Computed values

Pd3Sn2S2 (space group #199), neutral native tin interstitial (Sn_i), 28-atom cell, from the pure elements | DFT-PBEsol | E_f 1.75 eV
VAu3 (space group #129) | hybrid DFT (HSE06) | computed Eg 0.00 eV
In2MnTeO8 (space group Cmmm), (010) surface, 10.4 Å film | HISS | total magnetic moment per atom 0.25 μB per atom
MoNi3 (space group #194), cobalt on the molybdenum site (CoMo), 1 in 6 | optPBE-vdW (remark: doubtful: it includes the strain energy of another functional's geometry) | ΔE_sub 0.04 eV